CuIr₄Ca₂Ge₃ (C222), silicon substitutional on germanium (4-fold site), 1/9 substitution; optB88-vdW (remark: doubtful: it includes the strain energy of another functional's geometry); substitution energy -0.62 eV